[r2SCAN] beta-Ga2O3 [C2/m], N on O's site next to a vacancy of O, on the O site with 3 Ga neighbours at a mean 1.91 Å and the O site with 4 Ga neighbours at a mean 2.01 Å, net spin 0 μB at charge +1 and 1 μB at charge 0, in a metastable form at charge +1 (remark: one charge is never the lowest (negative U)): mass-weighted displacement ΔQ between the charge states (+1/0) = 9.71 amu^½ Å, largest displacement of an atom between the charge states (+1/0) = 1.10 Å
[r2SCAN] m-ZrO2, substitutional vanadium impurity at the Zr site, overall spin moment 1 μB when the defect charge is +2, 0 μB when it is +1 (remark: the same atoms are lower as another defect; one charge would lose its carrier to a band): mass-weighted displacement ΔQ between the charge states (+2/+1) = 2.21 amu^½ Å, largest displacement of an atom between the charge states (+2/+1) = 0.17 Å
[r2SCAN] 4H-SiC, Fe_{Si}, Si(h) site, total magnetization 4 μ_B (q = 0) and 5 μ_B (q = -1): mass-weighted displacement ΔQ between the charge states (0/-1) = 0.70 amu^½ Å, largest displacement of an atom between the charge states (0/-1) = 0.06 Å
[DD-r2SCAN] wurtzite GaN [P63mc], Fe on Ga's site next to Zn on Ga's site, net spin 4 μB at charge 0 and 5 μB at charge -1, in a metastable form at charge 0: mass-weighted displacement ΔQ between the charge states (0/-1) = 1.19 amu^½ Å, largest displacement of an atom between the charge states (0/-1) = 0.08 Å
[DD-r2SCAN] diamond cubic Si, (Au_{Si}–B_{Si}) defect complex, overall spin moment 2 μB when the defect charge is 0, 3 μB when it is -1 (remark: the spin is unsure; the pair isn't bound at some charges): mass-weighted displacement ΔQ between the charge states (0/-1) = 1.29 amu^½ Å, largest displacement of an atom between the charge states (0/-1) = 0.08 Å
[r2SCAN] wurtzite AlN, C_{Al}, μ_tot(q = -2) = 1 μB, μ_tot(q = -3) = 0 μB, q = -2 in a metastable atomic configuration (remark: one charge is never the lowest (negative U)): mass-weighted displacement ΔQ between the charge states (-2/-3) = 1.40 amu^½ Å, largest displacement of an atom between the charge states (-2/-3) = 0.15 Å
[DD-r2SCAN] m-HfO2, (In_{Hf}–H_{i}) defect complex, overall spin moment 1 μB when the defect charge is +1, 0 μB when it is 0: mass-weighted displacement ΔQ between the charge states (+1/0) = 3.34 amu^½ Å, largest displacement of an atom between the charge states (+1/0) = 0.23 Å
[HISS] α-quartz SiO2 [P3221, No. 154], (C_{Si}–H_{i}) defect complex, μ_tot(q = +1) = 0 μB, μ_tot(q = 0) = 1 μB, q = +1 in a metastable atomic configuration (remark: it has rearranged away from the named sites; one charge is never the lowest (negative U)): mass-weighted displacement ΔQ between the charge states (+1/0) = 2.90 amu^½ Å, largest displacement of an atom between the charge states (+1/0) = 0.63 Å
[r2SCAN] theta-Al2O3, N_{O}, O sublattice position coordinated by 3 Al atoms, mean separation 1.83 Å, total spin magnetization 1 μB (charge state +2), 0 μB (charge state +1), metastable state of the +1 defect: mass-weighted displacement ΔQ between the charge states (+2/+1) = 2.64 amu^½ Å, largest displacement of an atom between the charge states (+2/+1) = 0.40 Å
[HISS] zinc-blende InP [F-43m], P on In's site, net spin 1 μB at charge +1 and 0 μB at charge 0, in a metastable form at charge 0: mass-weighted displacement ΔQ between the charge states (+1/0) = 3.15 amu^½ Å, largest displacement of an atom between the charge states (+1/0) = 0.13 Å
[DD-r2SCAN] cubic diamond (C), Ag_{C}, overall spin moment 2 μB when the defect charge is +1, 3 μB when it is 0 (remark: the spin is unsure): mass-weighted displacement ΔQ between the charge states (+1/0) = 1.03 amu^½ Å, largest displacement of an atom between the charge states (+1/0) = 0.08 Å